Computed values

According to HSE06, AlB5N6 in P3m1 (+0.75% biaxial strain in the (0001) plane) has a calculated smallest direct gap of 6.550 eV. According to DD-r2SCANH, Al2WO6 in No. 162 ((0001) biaxial strain, ε = -2.4%) has a calculated smallest direct gap of 5.103 eV. According to HSE06, ZnSnF6 in No. 148 has a calculated smallest direct gap of 4.137 eV. At the GW (G0W0 from r2SCAN) level, NbRhSn in No. 216 shows a calculated smallest direct gap of 1.527 eV. At the LDA level, Cu3TaS2Te2 in Cmm2 (-3% uniaxial strain along [010]) shows a calculated smallest direct gap of 1.494 eV. According to evGW@r2SCAN, MgGaAlO4 in No. 160 (at the lattice parameters of MgInAlO4) has a calculated smallest direct gap of 4.984 eV. At the HSE06 level, Na2InI3 in Immm shows a calculated smallest direct gap of 2.982 eV. At the r2SCAN+rVV10 level, Li2O in No. 164 shows a calculated smallest direct gap of 2.561 eV.